* NiSn2 (No. 225), (110) slab, no spin: DFT-r2SCAN surface energy 0.7 J/m²
* PaTe5 (No. 63), (021) slab: r2SCAN+rVV10 (remark: perhaps lowered by a distortion) surface energy 0.1 J/m²
* PdGaO2 (No. 166), (01-12) slab: DFT-r2SCAN surface energy 1.0 J/m²
* Ba2BiO4 (No. 139), (101) slab: DFT-r2SCAN surface energy 0.5 J/m²
* TaPdPt2 (No. 139), (114) slab: DFT-r2SCAN surface energy 2.4 J/m²
* In7B6Se6 (No. 148), (10-11) slab: DFT-r2SCAN surface energy 0.1 J/m²
* Cu2Mg5Cd3I18 (P321), (0001) surface: r2SCAN+rVV10 surface energy 0.1 J/m²
* CaCo4 (No. 139), (103) slab: DFT-r2SCAN surface energy 1.6 J/m²
* MoPt2-type WPt2, (031) slab: DFT-r2SCAN surface energy 2.5 J/m²
* BaAgCuSiTe4 (No. 82), (110) slab: DFT-r2SCAN surface energy 0.3 J/m²
* Ga3AlSb2As2 (No. 115), (212) slab: r2SCAN+rVV10 surface energy 0.9 J/m²
* Bi2MnTiO6 (R3), (01-15) surface: DFT-r2SCAN surface energy 0.8 J/m²
* Ta2IrAl3 (P63/mmc), (21-30) surface: DFT-PBEsol surface energy 2.3 J/m²
* Ir4Ge5Te3 (No. 1), (010) slab: r2SCAN+rVV10 surface energy 1.3 J/m²
* CdGa2GeAs4 (Pmn21), (110) surface: r2SCAN+rVV10 surface energy 0.6 J/m²
* Ca4LaBiTa2O12 (P1), (010) surface: DFT-r2SCAN surface energy 1.2 J/m²
* Rb2WO3(TeO3) (No. 215), (111) slab: DFT-r2SCAN (remark: may be polar) surface energy 0.6 J/m²
* C40 VSi2 (P6422), (10-11) surface: DFT-r2SCAN surface energy 2.1 J/m²
* Cu2Ta4O11 (No. 15), (001) slab: r2SCAN+U (remark: may be polar) surface energy 1.3 J/m²
* CaCu2Si2 (No. 139), (112) slab: DFT-r2SCAN surface energy 1.2 J/m²
* MoCrB2 (No. 38), (013) slab: DFT-r2SCAN surface energy 2.9 J/m²
* fluorite titania (No. 225), (210) slab: DFT-r2SCAN (remark: perhaps lowered by a distortion) surface energy 0.4 J/m²; vs experimental value: TiO2 (rutile, P42/mnm): mean surface energy = 2.2 J/m² (anhydrous surface)
* NaBaCu2Sb2 (No. 164), (0001) slab: r2SCAN+rVV10 surface energy 0.5 J/m²
* K3TlZn2Si2Te8 (P222), (021) surface: DFT-r2SCAN surface energy 0.3 J/m²
* Mg2Cd8Sb3As17 (No. 5), (10-2) slab: r2SCAN+rVV10 (remark: perhaps lowered by a distortion) surface energy 0.7 J/m²
* Cu2B2TeSe3 (P21), (001) surface: DFT-r2SCAN surface energy 0.3 J/m²
* ZrTiO4 (P21), (11-1) surface: r2SCAN+rVV10 surface energy 1.3 J/m²
* LaPd4Au (No. 216), (110) slab: DFT-r2SCAN surface energy 1.3 J/m²
* W2Si3O12 (No. 150), (0001) slab: DFT-r2SCAN surface energy 0.7 J/m²
* Pr4W8Si8C3 (No. 123), (001) slab: DFT-r2SCAN surface energy 1.6 J/m²
* LaAlTeO6 (No. 149), (2-1-12) slab: DFT-r2SCAN surface energy 1.2 J/m²
* SrNd2Te4 (No. 10), (111) slab: r2SCAN+rVV10 surface energy 0.4 J/m²